DFT results

We ran DFT (r2SCAN) on monoclinic Al4SbAs3 (No. 4) and found that its mean As–neighbor distance (4 nearest neighbors) is 2.508 Å and its mean Sb–neighbor distance (4 nearest neighbors) is 2.656 Å.

We ran DFT-LDA on rhombohedral Ta4Nb3 (No. 166) and found that its E_f is 0.00 eV per atom.